| Crystal | Space group | System | Functional | Remark | Result | lab value |
|---|---|---|---|---|---|---|
| tetragonal Mg$_2$Hf$_2$Ti | I4/mmm | - | DFT-HSE06 | - | density of states within about 0.2 eV of the Fermi level 0.448 states/eV per atom | - |
| cubic Ca$_4$Fe | Pm$\bar{3}$m | on the lattice of Ca4Pt | DFT (LDA) | - | density of states within about 0.2 eV of the Fermi level 1.204 states/eV per atom; spin polarisation near the Fermi level -40.92 %; largest spin moment on one atom 2.175 μB | - |
| C15 NbCo$_2$ | Fd$\bar{3}$m | +3% biaxial strain in the (001) plane, other dimensions held | OFR2 | - | density of states within about 0.2 eV of the Fermi level 1.675 states/eV per atom; energy relative to the unstrained cell 34.66 meV/atom; mean in-plane stress, positive in tension 15.02 GPa | - |
| hexagonal LiAuSn | P6$_3$/mmc | - | OFR2 | - | density of states within about 0.2 eV of the Fermi level 0.241 states/eV per atom | - |
| rhombohedral Mg$_3$Pt$_3$Ge | R$\bar{3}$m | on the lattice of Mg3Rh3Ge | DFT-r2SCAN | - | density of states within about 0.2 eV of the Fermi level 0.363 states/eV per atom | - |
| tetragonal Sc$_2$RuSn | P4/mmm | - | DFT (LDA) | - | density of states within about 0.2 eV of the Fermi level 0.374 states/eV per atom; mean Fermi velocity 4.504 10⁵ m/s | - |
| half-Heusler CuMgBi | F$\bar{4}$3m | at 3 GPa | HISS | - | density of states within about 0.2 eV of the Fermi level 0.111 states/eV per atom | - |
| PdGe | P4/nmm | - | r2SCAN+rVV10 | - | density of states within about 0.2 eV of the Fermi level 0.220 states/eV per atom; mean Fermi velocity 8.315 10⁵ m/s | - |
| tetragonal Zr$_3$Cu$_2$ | I4/mmm | - | DFT-PBEsol | - | density of states within about 0.2 eV of the Fermi level 0.746 states/eV per atom | - |
| cubic LiAgZnIn | F$\bar{4}$3m | - | DFT-HSE06 | - | density of states within about 0.2 eV of the Fermi level 0.218 states/eV per atom; mean Fermi velocity 14.46 10⁵ m/s; shear modulus (Hill average) 18.67 GPa; Young's modulus (Hill average) 50.57 GPa; elastic constant C11 61.51 GPa; elastic constant C12 55.97 GPa | - |
| ZrTa2Nb3 | P4/mmm | - | DFT-PBEsol | - | density of states within about 0.2 eV of the Fermi level 1.528 states/eV per atom; shear modulus (Hill average) 38.87 GPa; Young's modulus (Hill average) 108.0 GPa; elastic constant C11 238.5 GPa; elastic constant C12 120.5 GPa; elastic constant C13 130.5 GPa | - |
| trigonal Ti$_2$N$_2$Se | P$\bar{3}$m1 | on the lattice of Hf2N2Se | DFT-HSE06 | - | density of states within about 0.2 eV of the Fermi level 0.118 states/eV per atom | - |
| tetragonal ScCdAg$_2$ | P4mm | - | DFT-HSE06 | - | density of states within about 0.2 eV of the Fermi level 0.436 states/eV per atom; mean Fermi velocity 5.609 10⁵ m/s | - |
| cubic TaMoCo$_4$ | F$\bar{4}$3m | on the lattice of HfMoCo4 | DFT-PBEsol | - | density of states within about 0.2 eV of the Fermi level 1.758 states/eV per atom; spin polarisation near the Fermi level -8.60 %; largest spin moment on one atom 0.316 μB; Drude plasma energy (mean over directions) 3.310 eV; resistivity times mean free path, ρλ (mean over directions) 8.570 10⁻¹⁶ Ω m² | - |
| hexagonal CaPt$_3$B$_2$ | P6/mmm | - | DFT-r2SCAN | - | density of states within about 0.2 eV of the Fermi level 0.276 states/eV per atom; Drude plasma energy (mean over directions) 5.522 eV; Drude plasma energy (in the basal plane) 3.719 eV; Drude plasma energy (along c) 7.989 eV; resistivity times mean free path, ρλ (mean over directions) 14.15 10⁻¹⁶ Ω m²; resistivity times mean free path, ρλ (in the basal plane) 23.69 10⁻¹⁶ Ω m² | - |
| trigonal Co$_2$GaGe$_2$ | P$\bar{3}$m1 | - | DFT-HSE06 | - | density of states within about 0.2 eV of the Fermi level 0.229 states/eV per atom; shear modulus (Hill average) 61.50 GPa; Young's modulus (Hill average) 163.3 GPa; elastic constant C11 213.2 GPa; elastic constant C12 97.69 GPa; elastic constant C13 116.6 GPa | - |
| orthorhombic Ru$_2$PtAl$_3$ | Cmmm | at 4.5 GPa | DFT-PBEsol | - | density of states within about 0.2 eV of the Fermi level 0.266 states/eV per atom | - |
| orthorhombic Ga$_3$Al$_5$ | Cmmm | - | TM | doubtful: the cell isn't fully relaxed | density of states within about 0.2 eV of the Fermi level 0.394 states/eV per atom | - |
| hexagonal Be$_2$Zr | P6/mmm | - | HISS | - | density of states within about 0.2 eV of the Fermi level 0.434 states/eV per atom; mean Fermi velocity 6.079 10⁵ m/s | - |
| cubic CuGeBi | F$\bar{4}$3m | - | DFT-r2SCAN | - | density of states within about 0.2 eV of the Fermi level 0.300 states/eV per atom; mean Fermi velocity 6.737 10⁵ m/s; elastic constant C11 114.2 GPa; elastic constant C12 55.42 GPa; elastic constant C44 -6.68 GPa | - |
| tetragonal Sc$_3$In$_2$Al | P4/mmm | - | DFT-r2SCAN | - | density of states within about 0.2 eV of the Fermi level 0.763 states/eV per atom; Drude plasma energy (mean over directions) 3.559 eV; Drude plasma energy (in the basal plane) 3.698 eV; resistivity times mean free path, ρλ (mean over directions) 17.27 10⁻¹⁶ Ω m²; resistivity times mean free path, ρλ (in the basal plane) 15.91 10⁻¹⁶ Ω m²; resistivity times mean free path, ρλ (along c) 20.84 10⁻¹⁶ Ω m² | - |
| hexagonal tricobalt nitride | P6$_3$22 | -2.25% biaxial strain in the (11-20) plane | HISS | doubtful: the cell isn't fully relaxed | density of states within about 0.2 eV of the Fermi level 0.025 states/eV per atom; spin polarisation near the Fermi level -64.82 %; largest spin moment on one atom 1.997 μB; energy relative to the unstrained cell -28.60 meV/atom; mean in-plane stress, positive in tension 0.199 GPa | - |
| Nb2TiMo | Cmm2 | on the lattice of Nb2WMo | MS-PBEl | - | density of states within about 0.2 eV of the Fermi level 1.277 states/eV per atom; mean Fermi velocity 3.469 10⁵ m/s | - |
| Ge2S3 | C2/m | - | rVV10 | doubtful: it relaxed to a cell whose proportions differ from the given one's by over 8% | density of states within about 0.2 eV of the Fermi level 0.429 states/eV per atom; shear modulus (Hill average) 13.54 GPa; Young's modulus (Hill average) 36.71 GPa; elastic constant C11 93.80 GPa; elastic constant C12 38.69 GPa; elastic constant C13 25.77 GPa | Ge2S3 (amorphous): shear modulus = 10.46 GPa (glass, listed for glass transition range) |